{"formula": "NaCl-type sodium iodide", "case": "-4.5% [111] uniaxial strain, lateral dimensions fixed", "xc": "r2SCAN", "hole mass (harmonic mean over directions) [m_e]": 0.771, "energy relative to the unstrained cell [meV/atom]": 6.526, "uniaxial stress, positive in tension [GPa]": -1.363}
{"formula": "Al1 Li1 O6 Sn2", "sg": "R3, No. 146", "case": "biaxial ε_∥ = -1.2%, (0001) plane", "xc": "PBEsol", "remark": "doubtful", "hole mass (harmonic mean over directions) [m_e]": 1.711}
{"formula": "Ti2N2O", "sg": "Cmc21", "xc": "LDA", "remark": "doubtful", "hole mass (harmonic mean over directions) [m_e]": 1.823}
{"formula": "LaLuSc2O6", "sg": "P-3m1", "case": "+1% biaxial strain in the (0001) plane", "xc": "PBE", "hole mass (harmonic mean over directions) [m_e]": 1.954, "energy relative to the unstrained cell [meV/atom]": 1.978, "mean in-plane stress, positive in tension [GPa]": 2.218}